Computed values

With optB86b-vdW on r²SCAN geometries, we obtain for Fe diffusing by the vacancy mechanism in hexagonal tantalum disilicide (space group P6₂22, #180) (at a Ta lattice site with a paired Ta vacancy, rich limits bounded by the pure elements or by spontaneously forming vacancies, no competing compounds included) (remark: the same calculation in r2SCAN missed its lab check; an upper bound; a lower path may be missing; diffusion in real samples may be far faster) a Q with thermal equilibrium vacancies (Ta-rich limit) of 8.09 eV and a Q with thermal equilibrium vacancies (Si-rich limit) of 6.73 eV.
Calculations on the reaction Ni(CH2CHCH2)(Cp)* → Ni(Cp)* + CH2CHCH2* on Si-terminated NiSi2(111) precovered with 2.6 N(CH3)2 per nm² (slab cell with a surface area of 1.15 nm²) with harmonic transition-state theory on RPBE//rev-vdW-DF2 (remark: may be too fast, as any rise to the separated fragments isn't counted) yield a common logarithm of the reaction probability per surface collision from the gas phase at 300 °C, layer blocking not included of -15.0.